{"formula": "fluorinated monoclinic HfO2(-111) surface with 18.3 F atoms per nm²", "case": "one impact of a neutral 25 eV Ar atom, at 75° polar incidence onto a 0 K slab, trajectory passing 0.66 Å from F 1.8 Å over the top and 1.29 Å from F 1.0 Å over the top, depths measured from the host's highest atom, positive downward, negative above", "xc": "r2SCAN molecular dynamics", "remark": "one trajectory, not a mean", "distance between the projectile and the closest atom at time 36.7 fs [Å]": 2.69, "distance between the projectile and the closest atom at time 42.7 fs [Å]": 2.56, "distance between the projectile and the closest atom at time 60.5 fs [Å]": 2.44, "distance between the projectile and the closest atom at time 75 fs [Å]": 1.72, "distance between the projectile and the closest atom at time 102.9 fs [Å]": 3.11, "distance between the projectile and the closest atom at time 125.6 fs [Å]": 3.52}